First-principles data

[r²SCAN+rVV10 shifted to the HSE06 gap] triclinic C26H46Si2 [P-1, #2]: absorption threshold for vertical transitions at α = 1 μm⁻¹ = 6.27 eV, calculated blueshift of the absorption onset from the bandgap = 0.02 eV, absorption threshold for vertical transitions at α = 10 μm⁻¹ = 6.27 eV, optical absorption coefficient for vertical transitions at a wavelength of 589 nm = 0.00 per μm, ideal PCE at 0.5 μm absorber thickness (direct transitions only) = 0.0 %
[r2SCAN] orthorhombic Ti3PtC [Imma, #74]: elastic stiffness C44 = 96.1 GPa, elastic stiffness C55 = 97.9 GPa, elastic stiffness C66 = 79.3 GPa
[HSE06] cubic Sr2MgNbO6 [Fm-3m, #225]: calculated Eg (one spin channel) = 5.47 eV
[r²SCAN shifted to the HSE06 gap] rhombohedral Rb2HgZr3O8 [R3m, #160]: refractive index n (λ → ∞) = 1.87, high-frequency dielectric constant = 3.48, refractive index at a wavelength of 589 nm = 1.91, birefringence in the long-wavelength limit = 0.182, double refraction for 589 nm light = 0.208, Abbe number = 27
[r²SCAN+rVV10] Sr2Bi4Sb [Fmmm]: Sb NQCC (absolute value) = 326 MHz, highest Sb NQR frequency = 97.7 MHz
[r2SCAN] cubic NiCuZn2 [Fm-3m, #225]: absorption cross section per unit volume of a small sphere in water from 400 to 700 nm = 26 μm²/μm³, absorption cross section per unit volume of a small sphere in water from 700 to 1350 nm = 3.7 μm²/μm³
[r2SCAN] tetragonal Y2Pt3AlGe4 [P-4m2, #115]: calculated band-gap energy (incl. SOC) = 0.00 eV
[r2SCAN] orthorhombic La2Co2In [Immm, #71]: La-5d N(EF) per eV per La atom = 0.82, La-4f N(EF) per eV per La atom = 0.11, Co-3d N(EF) per eV per Co atom = 0.90, In-5s N(EF) per eV per In atom = 0.035, In-5p N(EF) per eV per In atom = 0.70
[r2SCAN] hexagonal LaMgAl11O19 [P63mc, #186]: hole effective mass in the ab plane = 6.4 m_e, effective hole mass along the crystallographic c axis = 0.86 m_e
[r2SCAN] OsSi2 [C2/m]: elastic stiffness C44 = 155 GPa, elastic stiffness C55 = 154 GPa, elastic stiffness C66 = 126 GPa, elastic stiffness C15 = 5.8 GPa, elastic stiffness C25 = 17.5 GPa, elastic stiffness C35 = -11.1 GPa
[r2SCAN] orthorhombic ScRh2Sb2 [Pmmn, #59]: ⟨ε2^inter⟩ (800–2500 nm) = 27
[r2SCAN] monoclinic Sr2PtAg3 [Cm, #8]: ΔEf = -0.42 eV/atom